| Crystal | Symmetry | System | Functional | Result |
|---|---|---|---|---|
| Ag3FeV2O8 | C2/c | (100) surface, ending in AgO (out of AgVO2) over VO (out of AgVO2) and O | r2SCAN+U | magnetic moment within the atomic spheres of the uppermost Fe atoms 3.86 μB |
| α-MnAs (10-10) surface | P63/mmc, hexagonal | top layer As, then 2 Mn | DFT-r2SCAN | magnetic moment within the atomic spheres of the uppermost Mn atoms 3.83 μB |
| LaMgFe2Al7 (010) surface | Pbam, orthorhombic | top layer Al, then LaAl2 | DFT-r2SCAN | magnetic moment within the atomic spheres of the uppermost Fe atoms 1.65 μB |
| VO2 (010) surface | Pca21, orthorhombic | top layer O, then V, O and O | r2SCAN+U | magnetic moment within the atomic spheres of the uppermost V atoms 0.73 μB |
| CrThS3 | Pnma | (100) surface, ending in 2 S over Th and S | DFT-r2SCAN | magnetic moment within the atomic spheres of the uppermost Cr atoms 3.21 μB |
| Cr2C (010) surface | Pbcn, orthorhombic | top layer C, then 2 Cr | DFT-r2SCAN | magnetic moment within the atomic spheres of the uppermost Cr atoms 2.15 μB |
| LaCrGe3 | P63/mmc | (0001) surface, ending in half a plane of Cr over LaGe3 and Cr | DFT-r2SCAN | magnetic moment within the atomic spheres of the uppermost Cr atoms 3.52 μB |
| Ba2Ag2CoO2Se2 | I4/mmm | (001) surface, ending in half a plane of Ag over Se | DFT-r2SCAN | magnetic moment within the atomic spheres of the uppermost Co atoms 2.44 μB |